Mg2SiSe6S, sheet, +0.75% biaxial strain in its plane
functional: DFT-PBE
remark: doubtful: the cells may differ in a second way, such as a distortion that only some of them made, so their differences needn't come from the stated change
calculated lowest direct bandgap: 1.011 eV